Computed values

cubic elpasolite Rb2NaLuF6 / r2SCAN (remark: without LO-TO splitting) / maximum zone-center phonon frequency (no LO-TO splitting): 512 cm^-1
SbSeI [P3m1] / r²SCAN+D4 / magnetic moment: 0.00 μ_B/atom
LaBiS2I2 [Pmm2] / r²SCAN+D4 / crystal density: 4.85 g/cm3 / decomposition energy (negative if stable): 69 meV atom⁻¹
Cs2Si2Se5 [C2/c] / r²SCAN+rVV10 with independent particles and HSE06's gap / high-frequency dielectric constant ε_∞ in the independent-particle approximation: 4.59 / Abbe no.: 14.2 / polarization anisotropy of the absorption onset: 0.04 eV / photovoltaic efficiency limit for an absorber thickness of 500 nm: 2.4 % / α at λ = 589 nm: 0.00 per μm
ZrBeB [P-6m2] / r2SCAN / crystal density: 5.24 g/cm3 / decomposition energy (negative if stable): 19 meV atom⁻¹ / density of states at the Fermi level: 0.35 per eV per atom
LaAlBr [P-3m1] / linear response in PBEsol / λ: 0.27
Ta2N3 [P-4m2] / PBEsol / V/N: 10.1 Å^3/atom
CaCd4As3 [R-3m] / r2SCAN / heat of formation: -0.42 eV atom⁻¹